Calculated properties

When gaseous Mn(MeCp) (name: (methylcyclopentadienyl)manganese) is calculated with binary-encounter-Bethe (BEB) theory on G0W0 levels//ωB97X-D3(BJ) (remark: not checked against measurements), the total electron-impact ionization cross section at the peak is 18.8 Å² and the electron energy at the peak of the ionisation cross section is 72 eV.
We ran HSE06 hybrid DFT on substitutional platinum in diamond-cubic Ge in Fd3̄m, no. 227 (at the measured lattice, charge +1, spin 1/2, about C3v symmetry, nucleus: Pt with 4 Ge at 2.41 Å, part of the defect and with the most spin) (remark: sensitive to the k-mesh) and found that its atomic spin population (Voronoi partitioning) is 0.237 electrons, its s-orbital spin population in the atom's PAW sphere is -0.001 electrons, its p-projected spin magnetization within the atom's PAW sphere is 0.023 electrons and its integrated d spin density inside the atomic PAW sphere is 0.089 electrons.
We ran transition-state theory on PBEsol with r2SCAN+rVV10's prefactor on a Cl adatom on Ag(100) (remark: the same calculation in r2SCAN+rVV10 missed its lab check on barriers; only a scale, as the barrier is under 3 kT) and found that its k_hop per path along the easiest direction (T = 400 °C) is 1e+11 s⁻¹.
We ran HSE06-D3(BJ)//r2SCAN+rVV10 on the etch step (*CH2)SiF(CH3)2 + H2O(g) → *CH3 + SiF(CH3)2(OH)(g) (H2O breaking the last Si-C back bond) on (101)-oriented α-cristobalite SiO₂ with 4.9 single surface silanol groups per square nanometer (simulation cell of 1.63 nm²) (remark: r2SCAN+rVV10 missed its lab check on barriers) and found that its intrinsic activation barrier (referenced to the adsorbed reactants) is 2.33 eV, its energy of the transition state with respect to the infinitely separated reactants is 1.69 eV and its activation energy of the reverse reaction starting from the adsorbed products is 2.85 eV.
When a defect pair of scandium at the hafnium position and copper in an interstitial position in monoclinic HfO₂ in P2₁/c, no. 14 (charge -1, spin 1/2, about C1 symmetry, nucleus: Sc with 7 O at 2.11 to 2.31 Å and 1 Cu at 2.58 Å, part of the defect, 2.58 Å from the atom with the most spin) is calculated with r2SCAN on HSE06 geometries (remark: not checked against measurements; this charge is never the stable one; the sign means little, as η is near 1), the CQ(⁴⁵Sc) is 10.7 MHz.
We ran rev-vdW-DF2 on Al(C2H5)(hfac) adsorbed on Al/Cu-terminated η2-CuAl(001) (axes b < c < a) (hfac: hexafluoroacetylacetonate) and found that its longest Al-O bond length in the adsorbate is 1.90 Å, its longest O-C bond length in the adsorbate is 1.46 Å and its longest C-F bond length in the adsorbate is 1.38 Å.
When the gas-phase ion-pair formation e⁻ + PMe2(OiPr) → PMe2⁻ + OiPr⁺ (rearranged) + e⁻ is calculated with B2GP-PLYP-D3(BJ)//ωB97X-D3(BJ) (remark: not checked against measurements), the thermochemical threshold Eth(0 K) is 8.74 eV.
We ran r2SCAN ΔSCF on a defect pair of substitutional sulfur and nickel in an interstitial position in diamond cubic Si (charge +2, atom: S with 1 Ni at 2.16 Å and 3 Si at 2.31 to 2.55 Å, part of the defect) (remark: such values missed their lab check, which had only other elements; one k-point can split like atoms by about 0.3 eV; less sure, as charge may have moved towards the hole) and found that its S 2p BE shift referenced to the sulfur-on-silicon defect with charge 0 is 1.03 eV and its core-hole screening contribution to the S 2p binding-energy shift with respect to substitutional S_Si with charge 0 is 0.15 eV.
When decomposition of adsorbed SiFN(CH₃)₂ to adsorbed N(CH₃)₂ and adsorbed SiF on Co/Si-terminated CoSi₂(110) is calculated with RPBE//rev-vdW-DF2 (remark: the surface itself rearranges), the forward activation barrier from the adsorbed reactant is 0.14 eV.
We ran rev-vdW-DF2 on an ordered monolayer of the aminosilane C10H17NSi (O-H* + R-SiMe2(NMe2) → O-SiMe2R* + HNMe2, R = phenyl) on hydroxylated wurtzite ZnO(0001), with 5.6 bridging OH per nm² (2.77 molecules per nm², 2 per cell) (remark: not checked against measurements; the polar slab has an unscreened field; includes a rearrangement of the surface) and found that its average reaction energy per adsorbate (uncoated surface and gas as reference, negative = favourable) is -1.01 eV and its monolayer formation energy per unit area from the uncoated surface and the gas (negative if favourable) is -2.8 eV/nm².
When an O atom (neighbours Zn at 1.93 Å (which has 4 O), In at 2.03 Å (4 O), Zn at 2.05 Å (5 O), Zn at 2.08 Å (4 O); 2.42 Å from the defect) at an O vacancy (charge +2; the missing O was bonded to 2 In and 2 Zn; nearest metals In at 2.4 Å, In at 2.7 Å, Zn at 2.7 Å, Zn at 2.7 Å and Zn at 2.7 Å) in amorphous In-Zn-O with In:Zn = 1:1 is calculated with HSE06 ΔSCF on r2SCAN geometries (remark: not checked against measurements; a learned potential made the glass; without the cell's charged background, about 0.2 eV higher per unit of positive charge), the ΔBE(O 1s) relative to the O mean in the defect-free film is 0.74 eV.
When α-Ga2O3 (R-3c) with Ge on 1.56% of the Ga sites (6.5×10²⁰ cm⁻³) (periodic array of neutral dopants, at the undoped r2SCAN lattice) is calculated with r2SCAN meta-GGA (remark: not checked against measurements), the direction-averaged linear strain of the lattice at zero stress is 0.115 %, the eigenstrain along the c axis is 0.104 %, the lattice strain perpendicular to the c axis upon cell relaxation is 0.120 %, the linear lattice strain per unit dopant concentration is 1.77 Å^3 and the computed ΔEg from dopant-induced strain only is -0.039 eV.
We ran HSE06 on r2SCAN geometries on an extra La atom in borosilicate glass with four B to 15 Si (charge +3, Fermi level at mid-gap, mean over cells' lowest sites) (remark: not checked against measurements; the glass is a bond-switching model) and found that its E_sol (ref. free La atom) is -3.97 eV.
We ran r2SCAN molecular dynamics on one impact of a neutral 15 eV Ar atom on amorphous Al₂O₃ with no surface termination (at normal incidence, aiming point 0.1 Å from the highest-lying atom (O), impact line 0.10 Å from top O and 1.49 Å from Al 0.5 Å deeper than the top, slab temperature 0 K) (remark: the total energy wasn't well conserved; one trajectory, not a mean; a learned potential made the glass) and found that its highest recoil energy among the slab's aluminum atoms is 1.63 eV and its highest recoil energy among the slab's oxygen atoms is 7.44 eV.
When nitrogen substituting for oxygen together with added hydrogen near the amorphous Al₂O₃/amorphous InGaZnO₄ interface (a-InGaZnO₄ side of interface 2, d = 6.6 Å) is calculated with r2SCAN meta-GGA (remark: one site in one model; one charge is only metastable; the glass itself may hold the carrier; the passivant doesn't stay bonded at the defect; includes a wider rearrangement of the stack; an unsure charge correction; the same calculation in HSE06 missed its lab check), the +4/+3 CTL referenced to the VBM of amorphous InGaZnO₄ is 1.67 eV.
When perovskite CaTiO₃ with 1 La and 1 K for Ca per 8 formula units (lowest arrangement found, stress-free, space group R3, pseudocubic axes a ≤ b ≤ c, single domain at 0 K and fixed strain) is calculated with r2SCAN+rVV10 with PBEsol's Born charges and ε∞ (remark: this method missed its lab check; the perovskite cell's tilts and polarity may come from its cation order; seems to include a switch that may be irreversible; the cell is polar, so this may be a frozen ferroelectric's response; r2SCAN+rVV10 overestimates undoped CaTiO3's permittivity), the dielectric constant along c between fields of ±1 MV/cm is 329, the induced polarization P_ind at E = 1 MV/cm (along c, stiffer polarity) is 8.56 μC/cm2, the capacitive energy density on charging to 1 MV/cm along +c or −c, whichever is dielectrically stiffer is 3.82 J/cm³, the P_ind (1 MV/cm, c axis, softer polarity) is 49.50 μC/cm2 and the Wst at 1 MV/cm (field along the softer of ±c) is 3.72 J/cm³.
We ran DD-PBE0 on HSE06 geometries on O on P's site next to Si on Ga's site in zinc-blende GaP in F-43m (charge +1, spin 1/2, about Cs symmetry, nucleus: Ga with 4 P at 2.36 to 2.39 Å, 3.82 Å from the atom with the most spin, mean of 2 alike) (remark: this charge is never the stable one; the isotropic part lacks core polarization) and found that its gallium-69 contact hyperfine constant is 55.5 MHz and its ⁶⁹Ga anisotropic hyperfine parameter b (A∥ = a + 2b) is 2.09 MHz.
We ran r2SCAN meta-GGA on a defect pair of oxygen at the nitrogen position and hydrogen in an interstitial position in wurtzite AlN (μ_tot(q = +2) = 0 μB, μ_tot(q = +1) = 1 μB, q = +2 in a metastable atomic configuration) (remark: one charge is never the lowest (negative U); the pair isn't bound at some charges; this method missed its lab check) and found that its transition level ε(+/2+) measured from the VBM is 2.63 eV and its transition level ε(+/2+) measured down from the CBM is 2.27 eV.
When a free-standing 0.64 nm thick (010) film of Cu3Al in Pmmn (with the a axis shorter than b, 5 atomic layers, both faces Al/Cu-terminated) is calculated with r2SCAN meta-GGA (remark: this method missed its lab check on elements' work functions), the work function is 4.53 eV.
When the gas-phase protolysis SiCl4 + (CH3)2NNH2 → SiCl3NHN(CH3)2 + HCl is calculated with PW6B95-D3(BJ)//ωB97X-D3(BJ), the ΔHr(T = 298 K) is 9.4 kJ/mol.
When an In atom (bonded to 6 O; to 5 O without the defect; 2.65 Å from the defect) at interstitial H (charge +1; as a hydroxyl; nearest metals Ga at 2.5 Å, In at 2.7 Å, Ga at 2.9 Å, In at 3.1 Å and Zn at 3.1 Å) in amorphous InGaZnO₄ generated with a cooling rate of 3 K/ps is calculated with LAK on r2SCAN geometries (remark: such values missed their lab check, which had only other elements; a learned potential made the glass), the ¹¹⁵In nuclear quadrupole coupling constant (C_Q) is -352 MHz.
When a Ga atom (bonded to 5 O; to 4 O without the defect; 3.16 Å from the defect) at an O vacancy with two H 4.0 and 5.8 Å away (charge +2; as one H on metal and a hydroxyl; the missing O was bonded to 3 Ga; the metals nearest to the vacant site are Ga at 2.1 Å, Ga at 2.2 Å, Ga at 2.6 Å, Ga at 2.8 Å and Ga at 3.0 Å) in amorphous In-Ga-O with In:Ga = 1:5 is calculated with r2SCAN meta-GGA (remark: such values missed their lab check; a learned potential made the glass; includes a lasting rearrangement of the glass), the C_Q (e²qQ/h) of ⁷¹Ga is -21.5 MHz and the EFG tensor asymmetry is 0.29.
We ran r2SCAN meta-GGA on manganese at the molybdenum position in hexagonal Mo1 P1 in P6̄m2, no. 187 and found that its partial charge on manganese from Bader analysis is 0.83 e, its μ(Mn) is 2.87 μ_B, its V_rel is -1.1 Å^3 and its shortest Mn-P interatomic distance is 2.43 Å.
When Cu(P(CH3)3)Cp adsorbed on Al-terminated θ-CuAl2(001) precovered with 3.3 (Cp) per nm² (1.83 nm² cell) is calculated with rev-vdW-DF2 (remark: the search may have missed a lower arrangement of the layer), the Cu–P bond distance in the adsorbate is 2.11 Å, the longest C-P bond length in the adsorbate is 1.84 Å, the longest Cu-C bond length in the adsorbate is 2.22 Å and the C-C bond length of the adsorbed species is 1.43 Å.